formula & symmetry & method & low-frequency dielectric constant & expt. \\
\hline
CaV2O6 & C2/m & r2SCAN meta-GGA & 11.2 & static permittivity = 10.2 (monoclinic, ceramic, microwave frequency, 95.5% dense) \\